Crystal & Symmetry & Case & Functional & Result \\
\hline
K2FeVS4 & Fddd & - & r2SCAN+rVV10 & energy above the convex hull 0.0 meV atom⁻¹; cohesive energy 4.24 eV/atom; calculated density 2.66 g cm⁻³ \\
C4H32Ca3O26P2 & P-1 & - & r2SCAN+rVV10 & m*_DOS (electrons) 4.0 m0; CB effective density of states at room temperature 2e+20 per cm³; energy difference between the first and second conduction bands 0.03 eV; hole effective mass 6.8 m0; hole DOS mass mdh 6.9 m0; Nv at room temperature 4.5e+20 per cm³ \\
Ba3PaV2O9 & Cm & - & r2SCAN+U & volume per atom 14 Å3/atom \\
ScRu6Ge6 & P6/mmm & 99Ru Mössbauer spectrum & r²SCAN & isomeric shift of ruthenium referred to Ru metal -0.49 mm/s; Ru quadrupole coupling constant 0.36 mm/s; ruthenium electric field gradient (Vzz) 4.60 ×10²¹ V/m²; quadrupole asymmetry parameter for ruthenium 0.90 \\
Sn2Sb2Te4S & P-3m1 & - & r2SCAN+rVV10 shifted to the HSE06 gap & static refractive index n(0) 6.03; high-frequency dielectric constant ε∞ 36.3; index of refraction n for 589 nm light 5.15; zero-frequency electronic birefringence Δn(0) 0.309; Δn(589 nm) 0.951; direct absorption onset at α = 1 μm⁻¹ 0.64 eV \\
NbVCAs & P-3m1 & - & r²SCAN & real part of the dielectric constant at a wavelength of 633 nm -1.8; imaginary part of the dielectric function at 633 nm 21 \\
Rb2Cu2PdBr6 & C2/m & - & r2SCAN+rVV10 & volume per atom 28 Å3/atom \\
Ag2HgGeSe2S2 & C2 & - & r2SCAN+rVV10 shifted to the HSE06 gap & static refractive index n(0) 2.85; high-frequency dielectric constant ε∞ 8.11; index of refraction n for 589 nm light 3.11; zero-frequency electronic birefringence Δn(0) 0.051; Δn(589 nm) 0.158; direct absorption onset at α = 1 μm⁻¹ 1.14 eV \\
KP5 & Pmc21 & - & r2SCAN+rVV10 & K 3p PDOS per atom integrated over occupied states 6.0; DOS-weighted average of E − E_VBM over occupied K 3p states -13.69 eV; P 3p PDOS per atom integrated over occupied states 3.5; DOS-weighted average of E − E_VBM over occupied P 3p states -3.47 eV \\
VOCl & Pmmn & - & r2SCAN+U+rVV10 shifted to the HSE06 gap & static refractive index n(0) 1.98; high-frequency dielectric constant ε∞ 3.93; index of refraction n for 589 nm light 2.04; zero-frequency electronic birefringence Δn(0) 0.081; Δn(589 nm) 0.092; Abbe number Vd 23 \\
Ti2Rh & Cmcm & - & r²SCAN & Drude plasma energy ħΩ_p 3.82 eV; rms band velocity at the Fermi level 3.32 ×10⁵ m/s; ρ0λ product 11.9 ×10⁻¹⁶ Ω m²; minimum unscreened plasma frequency 2.65 eV; highest plasma frequency ωp in any direction 4.63 eV; resistivity × MFP along the best axis 8.24 ×10⁻¹⁶ Ω m² \\
Ca2LaAgSe4 & P2/m & - & r2SCAN+rVV10 & effective mass of electrons 0.53 m0 \\